First-principles data

cadmium mercury zinc selenide (CdHgZn2Se4) (I-4) by hybrid DFT (HSE06) => calculated density 6.069 g/cm³, average nearest-neighbour interatomic distance 2.522 Å, cell parameter a 5.945 Å, unit cell dimension c 11.76 Å, average bond length from Cd to its 4 closest atoms 2.653 Å, average bond length from Hg to its 4 closest atoms 2.669 Å
Ag4Ge2TeS5 (Cm) by DFT (r2SCAN) => calculated density 5.036 g/cm³, average nearest-neighbour interatomic distance 2.349 Å, cell parameter a 7.153 Å, b-axis length 11.91 Å, unit cell dimension c 6.700 Å, interaxial angle β in the conventional cell 93.01 deg